Computed values

Crystal	Case	Functional	Remark	Result
bare Rh(111) following fluorine adsorption, 1.3 × 10¹⁴ cm⁻² F added	0.75 nm² surface cell	r²SCAN+rVV10	its electronic state is in doubt; r2SCAN+rVV10's magnetism here may be an artefact	mean QTAIM (Bader) atomic charge in the starting surface, surface Rh subsequently bonded to 1 added F -0.05 e; final-state mean Bader charge of surface rhodium bonded to 1 added F 0.13 e; mean Rh–Rh back-bond length before modification, for back bonds that stay intact, surface Rh bonded to 1 of the added F 2.668 Å; avg. Rh-Rh back bond length, modified surface, intact bonds, surface Rh with 1 added F 2.684 Å
bare Al(100) following sulfur adsorption, 18.9 × 10¹⁴ cm⁻² S added	1.27 nm² surface cell	r²SCAN+rVV10	a rebuilt layer, which a real surface needn't reach	mean QTAIM (Bader) atomic charge in the starting surface, surface Al subsequently bonded to 3 added S 0.00 e; mean Al–Al back-bond length before modification, for back bonds that stay intact, surface Al bonded to 3 of the added S 2.858 Å; avg. Al-Al back bond length, modified surface, intact bonds, surface Al with 3 added S 2.998 Å
α-quartz SiO2(10-10) with 7.6 vicinal silanols per nm², after adsorbing 6.1 HF per nm²	1.31 nm² surface cell	r²SCAN+rVV10	-	mean Bader charge before the modification, lifted surface O bonded to 1 H of the added atoms -1.48 e; average Bader charge after modification on lifted surface O bonded to 1 added H -1.22 e
initially bare Nb(110), after adsorbing 9.8 I per nm²	0.92 nm² cell	r²SCAN+rVV10	a rebuilt layer, which a real surface needn't reach	mean Bader charge before the modification, lifted surface Nb bonded to 5 I of the added atoms -0.10 e; average Bader charge after modification on lifted surface Nb bonded to 5 added I 0.97 e; mean Nb–Nb back-bond length before modification (intact bonds, lifted surface Nb bonded to 5 added I) 2.840 Å; Nb–Nb distance following modification, averaged over the intact back bonds of a lifted surface Nb carrying 5 added I 3.053 Å
GaN(101̄0) with one F on each top Ga and one H on each top N, after 1.0 N per nm² are each replaced by 3 F	0.99 nm² surface cell	r²SCAN+rVV10	a rebuilt layer, which a real surface needn't reach	mean QTAIM (Bader) atomic charge in the starting surface, surface Ga subsequently bonded to 1 added F 1.69 e; final-state mean Bader charge of surface gallium bonded to 1 added F 1.76 e; starting mean length of the surviving Ga–N back bonds at surface Ga to which 1 added F will be bonded 1.940 Å; post-modification average Ga–N back-bond distance (unbroken bonds) at surface Ga sites with 1 added F 1.903 Å
anatase TiO₂(001) − 5.5 O/nm² + 5.5 S/nm² (exchange on the bare surface)	1.28 nm² surface cell	r²SCAN+rVV10	the starting surface has a lower form	mean QTAIM (Bader) atomic charge in the starting surface, surface Ti subsequently bonded to 2 added S 2.29 e; final-state mean Bader charge of surface titanium bonded to 2 added S 2.09 e; starting mean length of the surviving Ti–O back bonds at surface Ti to which 2 added S will be bonded 1.932 Å; post-modification average Ti–O back-bond distance (unbroken bonds) at surface Ti sites with 2 added S 1.947 Å
initially bare Ru(10-10), after adsorbing 13.1 I per nm²	0.92 nm² cell	r²SCAN+rVV10	a rebuilt layer, which a real surface needn't reach; its electronic state is in doubt; r2SCAN+rVV10's magnetism here may be an artefact	mean Bader charge before the modification, lifted surface Ru bonded to 5 I of the added atoms -0.04 e; average Bader charge after modification on lifted surface Ru bonded to 5 added I 0.61 e
chlorine-modified α-Al₂O₃(11̄02) (6.6 O/nm² of the bare surface replaced, each by 2 Cl)	1.22 nm² surface cell	r²SCAN+rVV10	a rebuilt layer, which a real surface needn't reach	mean QTAIM (Bader) atomic charge in the starting surface, surface Al subsequently bonded to 1 added Cl 2.59 e; final-state mean Bader charge of surface aluminum bonded to 1 added Cl 2.58 e; starting mean length of the surviving Al–O back bonds at surface Al to which 1 added Cl will be bonded 1.896 Å; post-modification average Al–O back-bond distance (unbroken bonds) at surface Al sites with 1 added Cl 1.894 Å
initially bare diamond(100), with symmetric dimers (2×1), after adsorbing 11.9 HF per nm²	1.01 nm² surface cell	r²SCAN+rVV10	r2SCAN+rVV10's magnetism here may be an artefact	mean QTAIM (Bader) atomic charge in the starting surface, surface C subsequently bonded to 1 added F -0.04 e; final-state mean Bader charge of surface carbon bonded to 1 added F 0.56 e; mean C–C back-bond length before modification, for back bonds that stay intact, surface C bonded to 1 of the added F 1.469 Å; avg. C-C back bond length, modified surface, intact bonds, surface C with 1 added F 1.559 Å
HF-exposed β-Si₃N₄(0001) with 6.0 OH/nm² and 6.0 NH/nm², after 2.7 HF/nm² had adsorbed	1.50 nm² surface cell	r²SCAN+rVV10	a rebuilt layer, which a real surface needn't reach; the starting surface has a lower form	mean QTAIM (Bader) atomic charge in the starting surface, surface Si subsequently bonded to 1 added F 3.23 e; final-state mean Bader charge of surface silicon bonded to 1 added F 3.27 e; starting mean length of the surviving Si–N back bonds at surface Si to which 1 added F will be bonded 1.735 Å; post-modification average Si–N back-bond distance (unbroken bonds) at surface Si sites with 1 added F 1.716 Å
hydroxylated m-ZrO₂(001) (7.5 bridging OH nm⁻²) after exchange of 0.9 OH nm⁻² for Br	1.07 nm² surface cell	r²SCAN+rVV10	-	mean QTAIM (Bader) atomic charge in the starting surface, surface Zr subsequently bonded to 1 added Br 2.66 e; final-state mean Bader charge of surface zirconium bonded to 1 added Br 2.62 e; starting mean length of the surviving Zr–O back bonds at surface Zr to which 1 added Br will be bonded 2.139 Å; post-modification average Zr–O back-bond distance (unbroken bonds) at surface Zr sites with 1 added Br 2.125 Å
Ir(111), with a quarter layer of O in fcc hollows (2×2), after adsorbing 23.6 F per nm²	1.02 nm² cell	r²SCAN+rVV10	a rebuilt layer, which a real surface needn't reach	mean Bader charge before the modification, lifted surface Ir bonded to 4 F of the added atoms 0.23 e; average Bader charge after modification on lifted surface Ir bonded to 4 added F 2.29 e; average pre-modification Ir–O bond distance over the unbroken backbonds of lifted surface Ir coordinated to 4 added F 2.023 Å; Ir–O bond length following modification, averaged over the intact back bonds of raised surface Ir bonded to 4 added F 1.867 Å